Simulation summary

We ran r2SCAN+rVV10 on a single Ge adatom on monolayer WSe₂ and found that its shortest adatom–Se bond length at the saddle point of the hop with the lowest activation energy is 2.67 Å, its adatom height at the transition state of the easiest hop, relative to the clean surface's outermost atom is 2.14 Å, its Bader partial charge at the lowest-barrier hop's transition state is 0.27 e and its size of the adatom's Hirshfeld spin moment at the activated state of the easiest hop is 1.12 Bohr magnetons.